{"formula": "C4H6N6O3", "sg": "C2/c", "case": "at 3 GPa", "xc": "HSE06+D3", "longest C–neighbour distance in the first coordination sphere [angstrom]": 1.461, "(V − V0)/V0 [%]": -13.66}
{"formula": "SnMn₈", "sg": "I4/mmm", "case": "+2% uniaxial strain along [001]", "xc": "hybrid DFT (HSE06)", "atomic volume [Å³ per atom]": 11.4}
{"formula": "Al₆MoNb", "sg": "P4/mmm", "case": "-1.5% uniaxial strain along [001]", "xc": "HSEsol", "average DOS within approximately ±0.2 eV of the Fermi level [states/eV per atom]": 0.312, "E_strain [meV atom⁻¹]": 3.349, "uniaxial tensile stress (negative in compression) [GPa]": -4.595}
{"formula": "Ga₃Pt₁₂Ir", "sg": "P4/mmm", "xc": "BEEF-vdW", "remark": "doubtful: a missing or small moment may come from starting with too little spin, or none", "magnetic moment [Bohr magnetons per atom]": 0.00}